With r²SCAN, we obtain for C at the Σ3 (112)[1-10] symmetric tilt grain boundary in fcc Cu (one solute atom per 0.63 nm²) (remark: not checked against measurements) a surface segregation energy from an interstitial site in bulk Cu, solute at its most stable site on either fracture surface (negative if bound) of -0.76 eV.